Simulation summary

When Zr3VRu4 (Im-3m) is calculated with AM05, the net magnetic moment is 0.1 μB per atom.

When beta-TiBr3 (P6_3/mcm) is calculated with optB86b-vdW, the net magnetic moment is 0.1 μB per atom.

When Mg2Sc2MoWO8 (C2/m) is calculated with DFT-LDA (remark: not the ground state), the net magnetic moment is 0.0 μB per atom.

When TaRhNiLi (I-4m2) (on the lattice of TaRhNiCu) is calculated with r²SCAN, the net magnetic moment is 0.0 μB per atom.

When Na2MnGeS4 (I-4) is calculated with r²SCAN, the net magnetic moment is 0.0 μB per atom.

When TiAu2 (I4/mmm) (biaxial ε_∥ = -2.4%, (100) plane) is calculated with GGA-PBEsol, the net magnetic moment is 0.1 μB per atom.

We ran LDA+U on PbFe2S4 (I4/m) and found that its net magnetic moment is 0.0 μB per atom.

When VSTe (R-3m) is calculated with rVV10 (remark: doubtful), the net magnetic moment is 0.4 μB per atom.